Calculated properties

Calculations on CdAg2Sn (Fm-3m) with PBEsol yield a lowest optical phonon at the zone centre (negative if imaginary) of 73.27 cm⁻¹.
With TPSS, we obtain for Cu2AuSn (Fm-3m) a density of states within about 0.2 eV of the Fermi level of 0.260 states/eV per atom and a mean Fermi velocity of 11.05 10⁵ m/s.